Computed values

At the mTASK level, As2 Ge1 O8 Sr1 (No. 12) shows an average electron effective mass of 0.56 m_0. At the HSE level, As4 Ge2 Mg1 Zn1 (No. 82) shows an average electron effective mass of 0.08 m_0. At the HSE12 level, Be1 Mg3 S3 Te1 (No. 160) shows an average electron effective mass of 0.35 m_0. At the HSE06+D3(BJ) level, the gold aluminum sulfide AuAlS2 (No. 49) shows an average electron effective mass of 0.32 m_0. At the GGA-PBEsol level, Mg2Hg2SeS3 (Pm) shows an average electron effective mass of 0.13 m_0. According to GGA-PBEsol, Sr2BaPbTe4 (P2/m) has an average electron effective mass of 0.38 m_0. At the EV93 level, Sc2 Se2 Te1 (No. 160) shows an average electron effective mass of 0.54 m_0. At the MGGAC level, Ag2PbZrS2Se2 (C2) shows an average electron effective mass of 0.67 m_0. According to GGA-PBEsol, Cl4 F2 Rb2 Si1 (No. 12) has an average electron effective mass of 0.61 m_0. At the HSE level, Be2 Cd1 S1 Se3 Te2 Zn3 (No. 1) shows an average electron effective mass of 0.17 m_0. According to GGA-PBEsol, Al3 As2 Cu1 Se2 (No. 115) has an average electron effective mass of 0.12 m_0. According to r2SCAN-L, the scandium aluminum nitride ScAl5N6 (No. 157) has an average electron effective mass of 1.11 m_0.